Task: estimate the RPBE-D3(0) on r2SCAN+rVV10 geometries result for a single O₂ molecule on a free-standing h-BN monolayer containing a ten-atom hole of two fused rings, with one H on each of its 8 rim atoms (relaxed defect with distinct sides, one designated upper) (remark: r2SCAN+rVV10 missed its lab check on the few such cases measured; bonds of the sheet break open; the molecule pulls one of the sheet's atoms from its place; one such state, which may not be the lowest).
Answer: energy relative to the free gas when chemisorbed -1.84 eV

Q: What does HSE06-D3(BJ) on r2SCAN+rVV10 geometries give for one H2 molecule on free-standing graphene with a divacancy whose 4 rim atoms each carry one H (remark: r2SCAN+rVV10 missed its lab check on the few such cases measured; partly strain, at r2SCAN+rVV10's lattice constant)?
A: The E_TS − E_sheet − E_gas for permeation is 2.62 eV and the translocation barrier measured from the physisorption minimum is 2.70 eV.

Task: estimate the RPBE-D3(0) on r2SCAN+rVV10 geometries result for one Ar atom on free-standing monolayer 1H-WS2 with a vacancy of one W and three of its S neighbours (cut from the upper face) (remark: r2SCAN+rVV10 missed its lab check on the few such cases measured; the defect has reconstructed, with an atom moved to another site; partly strain, at r2SCAN+rVV10's lattice constant).
Answer: E_TS − E_sheet − E_gas for permeation 4.17 eV, barrier to pass through the sheet from the upper-side physisorption well 4.32 eV and ΔE‡ (in-pore well → highest point of the path through) 4.32 eV